Calculated properties

Task: estimate the r2SCAN+rVV10 result for monoclinic Sn5AgTe6 (C2/m, no. 12).
Answer: DOS at the Fermi level (SOC included) 0.41 per eV per atom

Task: estimate the r2SCAN meta-GGA result for tetragonal Re2Ce3N6 (I4/mmm, no. 139).
Answer: DOS at the Fermi level (SOC included) 1.14 per eV per atom

Task: estimate the r2SCAN meta-GGA result for hexagonal MnZr3Hf3Te2 (P-62m, no. 189).
Answer: DOS at the Fermi level (SOC included) 0.54 per eV per atom

Task: estimate the r2SCAN meta-GGA result for hexagonal V3SnS6 (P6322, no. 182).
Answer: DOS at the Fermi level (SOC included) 0.38 per eV per atom

Task: estimate the r2SCAN meta-GGA result for tetragonal Rh2MgTe (P4/mmm, no. 123).
Answer: DOS at the Fermi level (SOC included) 0.66 per eV per atom

Q: What does r2SCAN meta-GGA give for hexagonal Ga3Hf10Sb3 (P-62m, no. 189)?
A: The DOS at the Fermi level (SOC included) is 0.45 per eV per atom.

Task: estimate the r2SCAN meta-GGA result for hexagonal diamond tin (P63/mmc, no. 194).
Answer: DOS at the Fermi level (SOC included) 0.02 per eV per atom

Q: What does r2SCAN meta-GGA give for orthorhombic Sn2Pd8Mg (Immm, no. 71)?
A: The DOS at the Fermi level (SOC included) is 0.33 per eV per atom.